crystal & symmetry & system & method & remark & result & measured \\
\hline
nickeline (nickel arsenide) & - & (11-20) surface plane, 3.6 Å film & revPBE+SOC & doubtful: it includes the strain energy of another functional's geometry & specific surface energy 0.40 J/m^2 & - \\
K3NaIn2Al2 & P-4m2 & - & PET-MAD-S 1.6 (machine-learned potential) & - & formation enthalpy 0.02 eV per atom & - \\
Ca3NbO4 & Pm-3m & magnesium at the calcium position, 1 in 12 & PBE & doubtful: it includes the strain energy of another functional's geometry & substitution energy 1.13 eV & - \\
CsAgO & I4/mmm & Pb substituting for Ag, 8.33% Pb & PBEsol & - & M_tot per cell 0.999 μ_B; highest spin moment of any atom 0.195 μ_B & - \\
ZrTi3Mo4Si8 & C2 & neutral interstitial carbon, 32-atom cell, from the pure elements & r2SCAN & - & defect formation enthalpy ΔHf 0.94 eV & - \\
WIrO4 & Cmmm & (010) surface, 13.5 Å film & PBE & - & electronic DOS in a window of about ±0.2 eV centered on the Fermi energy 0.362 states/eV per atom & - \\
MoSeTe & P-3m1 & isolated sheet, 3 layers & HSE06@PBE & - & calculated band gap Eg 1.00 eV & - \\
B2 MgPd & - & (110) surface plane, 11.3 Å film & PBEsol & - & electronic DOS in a window of about ±0.2 eV centered on the Fermi energy 0.387 states/eV per atom & - \\
B6PN5 & - & isolated sheet & r²SCANh & - & calculated band gap Eg 4.40 eV & - \\
VTaC2 & P4/mmm & (110) surface plane, 6.5 Å film & PBEsol & doubtful: it includes the strain energy of another functional's geometry & specific surface energy 1.71 J/m^2 & - \\
hcp cobalt & P6_3/mmc & - & PBEsol & - & net magnetization 1.56 Bohr magnetons per atom & saturation moment per atom = 1.71 μB (298 K) \\
HgZn3S4 & Cm & - & PET-OMat-S (machine-learned potential) & - & V/N 21.8 Å³ per atom & - \\
Bi2OSe2 & P4/nmm & (100) surface plane, 8.1 Å film & PBEsol & - & specific surface energy 0.39 J/m^2 & - \\
Ga3AlN4 & Pm & - & PBE & - & calculated widest band gap in the vicinity of the Fermi level 2.225 eV; calculated HOMO-LUMO gap 2.225 eV & Al0.25Ga0.75N (alloy): optical gap = 4.2 eV (film, nanostructure, 10 K, approximate absorption edge, waveguide layer in GaN quantum dot heterostructure, photoluminescence excitation) \\
K2NaAlAsP & Ima2 & - & PBEsol & - & orientationally averaged effective hole mass (harmonic average) 2.284 m₀ & - \\
α-Si3N4 & P31c & Ga substituting for Si (site 1 of 2), 1 in 12 & PBE+D3(BJ) & doubtful: it includes the strain energy of another functional's geometry & substitution energy 4.00 eV & - \\